* ordered ZnS0.5Se0.5 in R3m, #160: HSE06@PBE calculated electronic band gap 2.5 eV
* indium vanadium carbide InVC2 in P3m1, #156, uniaxially strained by +2% along [0001], zero transverse strain: PBE (remark: doubtful) electronic DOS in a window of about ±0.2 eV centered on the Fermi energy 0.358 states/eV per atom
* indium monotelluride (InTe), ultrathin sheet, constrained to the InSe lattice: PBEsol+D3(BJ)+SOC electron affinity 3.5 eV
* ordered Ge0.75Si0.25O2 in C2/m, #12: r2SCAN lattice parameter a 8.696 Å, cell parameter along the b axis 5.656 Å, lattice parameter c 4.363 Å, mass per unit volume 5.788 g/cm3, avg. NN distance rNN 1.823 Å, cell angle beta (conventional cell) 90.18 degrees
* Ta2Nb5P7 in C2/m: PBEsol electronic DOS in a window of about ±0.4 eV centered on the Fermi energy 0.598 states/eV per atom
* Pb5STe4 in I4/mmm, -1.5% biaxial strain in the (001) plane: PET-OMat-S (machine-learned potential) volume per atom 33 Å^3/atom
* rock-salt YN in Fm-3m: PBEsol GH 128.6 GPa, polycrystalline Young's modulus (Hill) 308.5 GPa, C11 347.6 GPa, C12 82.57 GPa, C44 126.1 GPa, isotropic Poisson ratio (VRH) 0.199
* WMoS2Se2, sheet, +3.2% biaxial strain in its plane: PBE minimum optical phonon frequency ω_min at the Γ point (imaginary modes negative) 59.44 1/cm
* FeB-type manganese monoboride in Pnma, #62, +4.5% (001) biaxial strain: LDA (VWN) electronic DOS in a window of about ±0.2 eV centered on the Fermi energy 0.637 states/eV per atom, degree of spin polarisation around EF 24.78 %, maximum local spin moment 1.793 Bohr magnetons
* neodymium aluminate (NdAlO3) in R-3c, #167: HSEsol maximum local spin moment 2.839 Bohr magnetons
* vanadium niobium nitride VNb2N3 in P-62m, #189: r2SCAN electronic DOS in a window of about ±0.4 eV centered on the Fermi energy 0.253 states/eV per atom
* platinum nickel silicide PtNi3Si4 in Pm, #6: PBEsol minimum distance from Ni to its nearest neighbors 2.224 Å, d_max from Ni to its first coordination shell 2.820 Å
* SrIn2Al2 intermetallic in Imm2, #44: PET-OMat-S (machine-learned potential) volume per atom 26 Å^3/atom
* TiSeTe, ultrathin sheet: PBE (remark: doubtful: the gap is so narrow that the bands may be crossed or inverted) calculated minimum direct band gap 0.553 eV
* magnesium zinc oxide Mg2ZnO3 in Immm, #71, -2.4% (010) biaxial strain: PBE0@PBE calculated minimum direct band gap 6.203 eV
* NbCd intermetallic in Pmma, #51: r2SCAN calculated electronic band gap 0.0 eV